Calculated properties

1. Sc3AsPO in P21/m: r2SCAN enthalpy of formation -2.1 eV/atom
2. orthorhombic H1 Sc1 Se2 in Pmn2₁: r2SCAN+rVV10 enthalpy of formation -1.2 eV/atom